| Compound | System | Theory | Remark | Log10 of the uptake rate on Ru(0001) over that on methylated SiO2 (150 °C) | Log10 of the uptake rate on Ru(0001) over that on methylated SiO2 (250 °C) | Log10 of the uptake rate on Ru(0001) over that on methylated SiO2 (350 °C) |
|---|---|---|---|---|---|---|
| bare Ru(0001) versus amorphous SiO2 with 4.1 Si-CH3 per nm² | initial uptake of tricarbonyl(trimethylenemethane)ruthenium after the inhibitor (dimethylamino)trimethylsilane (100 Pa; a full layer wherever it stays), precursor at 10 Pa | transition-state theory on rev-vdW-DF2//r²SCAN+rVV10 (no better than guessing on published processes) | this method missed its lab check on sticking probabilities; first steps on ideal surfaces, not a film's selectivity; one patch of a glass that a learned potential made; the slab may have a lower form; this approach missed its lab check on selectivity; uptake on Ru(0001) is rough; uptake on methylated SiO2 may be too low | 0.4 | -0.3 | -0.8 |